DFT results

| Crystal | Symmetry | Theory | Aggregate shear-wave velocity V_S [km/s] | Elastic Debye temperature θ_D [K] |
|---|---|---|---|---|
| Ta2NiPd3Au2 | C222 | SevenNet-0 (machine-learned potential) | 1.771 | 237.8 |
| CuAg3Ga2Al2Te8 | C2, no. 5 | PET-OMAD-S (machine-learned potential) | 1.783 | 193.3 |
| Zn2Si2PSb2As | C2 | PET-MAD-S 1.6+D3(BJ) (machine-learned potential) | 2.840 | 329.1 |
| TaVP2O10 | P4mm, no. 99 | GGA-PBEsol | 3.506 | 512.8 |
| RbNaCdO2 | C2/c | GGA-PBEsol | 1.550 | 199.9 |
| Co5Al2Ga4 | Imm2, no. 44 | MACE-MPA-0 (machine-learned potential) | 3.333 | 474.8 |
| Hf4CoZn | P4/mmm, no. 123 | GGA-PBEsol | 2.114 | 268.5 |
| FePdPt3 | Cm | EAM (force field) | 2.014 | 280.6 |
| YIr3AlB | P63/mmc, no. 194 | GGA-PBEsol | 2.868 | 385.6 |
| Zr3TeSe2 | R32 | GGA-PBEsol | 3.101 | 372.7 |
| K2Al2SeS3 | P1, no. 1 | PET-OMat-S (machine-learned potential) | 1.933 | 208.7 |
| Al3InN4 | Amm2, no. 38 | r²SCAN | 4.477 | 648.0 |
| MgPb7Se4S4 | Cm, no. 8 | PET-OMAD-S (machine-learned potential) | 1.761 | 197.1 |
| Co4ZrNbGe4 | Cmmm, no. 65 | r²SCAN | 3.231 | 445.3 |
| Cu2HgSiS3Se | Cm | GGA-PBEsol | 2.258 | 280.2 |
| MgCdHg4S6 | Cm, no. 8 | r²SCAN | 1.608 | 183.8 |